With r2SCAN, we obtain for an O atom (bonded to 2 In and 1 Ga; 3.71 Å from the defect) at an O vacancy holding one H (charge -1; as H on metal; the missing O was bonded to 2 In and 1 Ga; nearest metals Ga at 2.0 Å, In at 2.6 Å, In at 2.9 Å, Ga at 2.9 Å and Zn at 3.3 Å) in low-density amorphous InGaZnO4 (5.53 g/cm³) (remark: such values missed their lab check; a learned potential made the glass; metals trap two of the electrons, and in HSE06 such forms are almost never as stable as charge +1) a C_Q(¹⁷O) of 3.79 MHz and an electric-field-gradient (EFG) asymmetry η of 0.06.